{"formula": "TlInP2S6", "sg": "#2", "xc": "r2SCAN+rVV10", "hole mass (at 21° from the normal to the ac plane) [m_e]": 0.68, "hole mass (at 3° from [1−11]) [m_e]": 1.3, "hole mass (at 30° from a) [m_e]": 4.8}
{"formula": "LiMnBr4", "sg": "P-1", "xc": "r2SCAN+U+rVV10", "hole mass (at 15° from [11−1]) [m_e]": 1.3, "hole mass (at 12° from [011]) [m_e]": 1.5, "hole mass (at 31° from [1−10]) [m_e]": 4.2}
{"formula": "AgCdTeBr", "sg": "#160", "xc": "r2SCAN+rVV10", "hole mass (in the ab plane) [m_e]": 0.42, "hole mass (along c) [m_e]": 3.1}
{"formula": "hydroxylborite (Mg3(BO3)(OH)3)", "xc": "r2SCAN meta-GGA", "hole mass (in the ab plane) [m_e]": 28, "hole mass (along c) [m_e]": 48}
{"formula": "CaCd2P2", "sg": "#164", "xc": "r2SCAN meta-GGA", "hole mass (in the ab plane) [m_e]": 0.45, "hole mass (along c) [m_e]": 0.58}
{"formula": "Li2PbRuF8", "sg": "#12", "xc": "r2SCAN meta-GGA", "hole mass (at 5° from c) [m_e]": 11, "hole mass (at 5° from the normal to the bc plane) [m_e]": 26, "hole mass (along b) [m_e]": 27}
{"formula": "RbYHgO3", "sg": "#11", "xc": "r2SCAN meta-GGA", "hole mass (at 5° from the normal to the ab plane) [m_e]": 2.3, "hole mass (along b) [m_e]": 3.6, "hole mass (at 5° from a) [m_e]": 10}
{"formula": "Na3Nd2TbS6", "sg": "#12", "xc": "r2SCAN meta-GGA", "hole mass (normal to the ab plane) [m_e]": 1.0, "hole mass (along b) [m_e]": 1.7, "hole mass (along a) [m_e]": 1.7}
{"formula": "Sr2BiFeO6", "sg": "#87", "xc": "r2SCAN+U", "hole mass (in the ab plane) [m_e]": 0.60}
{"formula": "Nd3CoGaS7", "sg": "#173", "xc": "r2SCAN meta-GGA", "hole mass (in the ab plane) [m_e]": 16, "hole mass (along c) [m_e]": 2.9}
{"formula": "BaCuFeF7", "sg": "#5", "xc": "r2SCAN+U", "hole mass (along b) [m_e]": 7.1, "hole mass (along c) [m_e]": 14}
{"formula": "Cs3SiTe3", "sg": "C2/m", "xc": "r2SCAN+rVV10", "hole mass (at 6° from [10−1]) [m_e]": 0.81, "hole mass (along b) [m_e]": 0.95, "hole mass (at 12° from [101]) [m_e]": 1.8}
{"formula": "Cu2GaAlS4", "sg": "I-4", "xc": "r2SCAN meta-GGA", "hole mass (in the ab plane) [m_e]": 1.4, "hole mass (along c) [m_e]": 0.93}
{"formula": "NaLiGe2Br6", "sg": "C2/c", "xc": "r2SCAN+rVV10", "hole mass (at 3° from the normal to the bc plane) [m_e]": 2.0, "hole mass (along b) [m_e]": 2.5, "hole mass (at 3° from c) [m_e]": 4.9}
{"formula": "NaAlPo2", "sg": "#140", "xc": "r2SCAN+rVV10", "hole mass (in the ab plane) [m_e]": 0.38, "hole mass (along c) [m_e]": 1.3}
{"formula": "Cs2TmLuO4", "sg": "#164", "xc": "r2SCAN meta-GGA", "hole mass (in the ab plane) [m_e]": 3.9, "hole mass (along c) [m_e]": 1.8}
{"formula": "Ce2Te4O11Cl2", "sg": "#2", "xc": "r2SCAN meta-GGA", "hole mass (at 12° from [101]) [m_e]": 0.80, "hole mass (at 8° from [1−1−1]) [m_e]": 1.3, "hole mass (at 9° from [110]) [m_e]": 2.5}
{"formula": "LiPbWF8", "sg": "#82", "xc": "r2SCAN+U", "hole mass (in the ab plane) [m_e]": 8.5, "hole mass (along c) [m_e]": 1.3}
{"formula": "Dy2CdGe4O12", "sg": "#2", "xc": "r2SCAN meta-GGA", "hole mass (at 14° from the normal to the ab plane) [m_e]": 1.9, "hole mass (at 23° from the normal to the bc plane) [m_e]": 2.8, "hole mass (at 15° from [110]) [m_e]": 21}
{"formula": "Ba3ThS7", "sg": "#44", "xc": "r2SCAN+rVV10", "hole mass (along b) [m_e]": 1.4, "hole mass (along a) [m_e]": 1.7, "hole mass (along c) [m_e]": 12}
{"formula": "MnUI6", "sg": "P-31m", "xc": "r2SCAN+U+rVV10", "hole mass (in the ab plane) [m_e]": 7.4, "hole mass (along c) [m_e]": 4.3}
{"formula": "Cs2AgPdBr5", "sg": "#123", "xc": "r2SCAN+rVV10", "hole mass (in the ab plane) [m_e]": 0.33, "hole mass (along c) [m_e]": 0.69}
{"formula": "Pb2HgO2F2", "sg": "#12", "xc": "r2SCAN meta-GGA", "hole mass (at 23° from [101]) [m_e]": 1.0, "hole mass (at 13° from [10−1]) [m_e]": 2.0, "hole mass (along b) [m_e]": 5.0}
{"formula": "ScPuBr5", "sg": "#11", "xc": "r2SCAN+rVV10", "hole mass (along b) [m_e]": 2.6, "hole mass (at 9° from a) [m_e]": 7.5, "hole mass (at 9° from the normal to the ab plane) [m_e]": 13}
{"formula": "CaGe2VO6", "sg": "#15", "xc": "r2SCAN+U", "hole mass (at 3° from [10−1]) [m_e]": 45}
{"formula": "Ra2Fe(HP2O7)(P2O7)", "sg": "#1", "xc": "r2SCAN+U", "hole mass (at 17° from [101]) [m_e]": 7.4, "hole mass (at 9° from [110]) [m_e]": 23}
{"formula": "KAsP2O8", "sg": "#148", "xc": "r2SCAN meta-GGA", "hole mass (in the ab plane) [m_e]": 4.2, "hole mass (along c) [m_e]": 2.4}
{"formula": "Sr2AcTaN4", "sg": "#31", "xc": "r2SCAN meta-GGA", "hole mass (along a) [m_e]": 0.95, "hole mass (along c) [m_e]": 3.0, "hole mass (along b) [m_e]": 16}
{"formula": "CsOsH2Br8", "sg": "#2", "xc": "r2SCAN+rVV10", "hole mass (at 18° from the normal to the ac plane) [m_e]": 5.5, "hole mass (at 9° from a) [m_e]": 7.2, "hole mass (at 9° from the normal to the ab plane) [m_e]": 16}
{"formula": "LiBiS2", "sg": "#166", "xc": "r2SCAN meta-GGA", "hole mass (in the ab plane) [m_e]": 1.5, "hole mass (along c) [m_e]": 0.64}
{"formula": "Tl4UO5", "sg": "I4/m", "xc": "r2SCAN meta-GGA", "hole mass (in the ab plane) [m_e]": 1.1, "hole mass (along c) [m_e]": 0.91}
{"formula": "Y4GeO8", "sg": "#62", "xc": "r2SCAN meta-GGA", "hole mass (along c) [m_e]": 0.68, "hole mass (along b) [m_e]": 13}